crystal; symmetry; case; functional; result
tetragonal FePt2Zn; P4/mmm; -1.2% biaxial strain in the (001) plane; r²SCAN; "DOS within ~0.2 eV of EF 0.396 states/eV per atom; avg. Fermi velocity vF 6.686 10⁵ m/s; spin polarization near EF -38.91 %; largest on-site spin moment 3.264 Bohr magnetons; strain energy Es 3.347 meV/atom; average in-plane stress (σxx + σyy)/2 (tensile > 0) -3.014 GPa"
Ge3Bi2Te6; R3m; +0.75% uniaxial strain along [11-20]; rVV10; "DOS within ~0.4 eV of EF 0.240 states/eV per atom; strain energy Es 0.234 meV/atom; stress along the uniaxial loading direction (positive for tension) 0.323 GPa"